First-principles data

We ran r²SCAN+rVV10 on rescaled rev-vdW-DF2 geometries on Si-terminated tetragonal MoSi₂(112) with Rh substituted for one first-layer Si atom (Rh moves off-site on relaxation) (remark: the same calculation in rev-vdW-DF2 missed its lab check on pure metals) and found that its Rh_Si defect formation energy with chemical potentials from solid Rh and solid Si is 0.80 eV and its energy change on moving the impurity to this site from an equivalent site 4.4 Å below the surface is -1.80 eV.